DFT results

| crystal | space group | case | functional | remark | formation energy (EF = Eg/2) [eV] |
|---|---|---|---|---|---|
| cinnabar-type mercuric telluride | - | promethium replacing mercury, growth conditions giving the lowest defect formation energy | r2SCAN+rVV10 with HSE06 band edges | further charges may be stable | 1.03 |
| AgCuAl2S4 | I-42m, tetragonal | magnesium replacing aluminum, growth conditions giving the lowest defect formation energy | r2SCAN with HSE06 band edges | - | -0.27 |
| Ru2HfSi | Fm-3m, cubic | antimony replacing silicon, growth conditions giving the lowest defect formation energy | r2SCAN with HSE06 band edges | - | 0.78 |
| ε-silver vanadium oxide | C2/m, monoclinic | interstitial oxygen, in equilibrium with the host's decomposition products | r2SCAN with HSE06 band edges | further charges may be stable | 1.90 |
| Bi2Se2S | Pnma, orthorhombic | hydrogen at an interstitial site, growth conditions giving the lowest defect formation energy | r2SCAN+rVV10 with HSE06 band edges | - | 0.64 |
| CuNb13O33 | C2/m, monoclinic | dysprosium replacing copper, growth conditions giving the lowest defect formation energy | r2SCAN with HSE06 band edges | further charges may be stable; By its imaginary polar vibration the perfect crystal would distort at 0 K, and these numbers are for the undistorted form | 1.44 |
| Zn4O(AsO4)2 | P2_1/c, monoclinic | arsenic-on-zinc antisite, 4e (0.4, 0.02, 0.85), under optimal growth conditions for forming this defect | r2SCAN with HSE06 band edges | further charges may be stable | 1.02 |
| NaPO3NH3 (sodium hydrogen phosphoramidate) | P6_3, hexagonal | chlorine replacing oxygen, in equilibrium with the host's decomposition products | r2SCAN with HSE06 band edges | - | 2.33 |
| zinc-blende cadmium(II) telluride | - | cadmium monovacancy, growth conditions giving the lowest defect formation energy | r2SCAN+rVV10 with HSE06 band edges | - | 1.10 |
| BiZnO3 | R3, rhombohedral | hydrogen at an interstitial site, in equilibrium with the host's decomposition products | r2SCAN with HSE06 band edges | further charges may be stable | 0.45 |
| hexagonal lanthanum(III) oxide | - | hafnium replacing lanthanum, growth conditions giving the lowest defect formation energy | r2SCAN with HSE06 band edges | - | -0.52 |
| ordered Sr0.75Ca0.25O | Cmmm, orthorhombic | interstitial oxygen, growth conditions giving the lowest defect formation energy | r2SCAN with HSE06 band edges | - | 1.63 |
| ZnWN2 | P6_3/mmc, hexagonal | zinc monovacancy, in equilibrium with the host's decomposition products | r2SCAN with HSE06 band edges | Its formation energy is below zero at every Fermi level, so either the crystal takes up this defect in bulk, or a competing phase that would limit it isn't listed | -1.39 |
| Mg2C | Fm-3m | interstitial H, in the growth that favours it most | r2SCAN with HSE06 band edges | further charges may be stable | 0.70 |
| wurtzite InN | P63mc | N vacancy, in equilibrium with the phases into which the crystal would decompose | r2SCAN with HSE06 band edges | further charges may be stable | 0.27 |
| filled skutterudite CeFe4P12 | - | cerium monovacancy, growth conditions giving the lowest defect formation energy | r2SCAN with HSE06 band edges | further charges may be stable | 1.05 |